Na2Mo2O7 [P21] | r2SCAN+rVV10 | atomic volume 12.1 Å³ per atom
K2 O3 Sn2 [R32] | a learned potential, harmonic, on a structure that the potential relaxed and DFT didn't | frequency of the softest zone-centre optic mode with a machine-learning interatomic potential (negative when imaginary) 36 cm⁻¹ | MLIP highest zone-center phonon frequency without the non-analytical correction 728 cm⁻¹ | lowest cell-doubling zone-boundary phonon frequency (MLIP, imaginary modes shown as negative) 17 cm⁻¹ | imaginary soft-mode frequency from an ML potential (most negative value, 0 if none) 0 cm⁻¹ | MLIP maximum phonon frequency 768 cm⁻¹ | mean phonon frequency ⟨ω⟩ (MLIP) 222 cm⁻¹
Bi1 Li2 Rh1 [F-43m], wavelength: 633, thickness: 10 | PBEsol, for the best-conducting or the mean polarisation | first plasmon energy Ep (best-conducting or mean polarisation) 2.63 eV
Ba1 H6 Na1 Rh1 [F-43m] | r2SCAN, of the electrons alone, at long wavelengths | RI 1.884 | Δn 0.000
Ba1 Mo3 Te3 [P6_3/m], compare: mixture | LDA against the same mixture | E(compound) − E(competing-phase mixture) in DFT-LDA 38 meV atom⁻¹
Li1 O4 Rb2 V1 [Cmc2_1] | r2SCAN+rVV10 | orientation-averaged dn/dp 11.18 10⁻³ per GPa | maximum acousto-optic figure of merit M2 for longitudinal waves 5.04 10⁻¹⁵ s³/kg | largest Brillouin scattering figure of merit n⁷p²/ρv 123 10⁻⁹ m² s/kg
Hf1 Ta1 Ti4 [P6/mmm] | r2SCAN meta-GGA | N(EF) 0.91 per eV per atom
Cd1 O4 Sb2 [C2/m] | r2SCAN+rVV10 | crystallographic density Dx 6.26 g cm⁻³ | energy relative to competing phases 17 meV atom⁻¹ | E_coh 4.04 eV per atom
Ge1 O4 Ti1 [I4_1md] | r2SCAN meta-GGA | total (electronic + ionic) dielectric constant 140.4
Br1 Cl2 [Cmce] | r2SCAN+rVV10 | net magnetic moment μ 0.00 μB/atom
O3 Rb2 Sn2 [R-3m] | r2SCAN meta-GGA | ε∞ (r2SCAN) 4.55
NaCl-type indium monoselenide | phonons alone in PBEsol, at 300 K | electron mean free path λ (300 K) 3.0 nm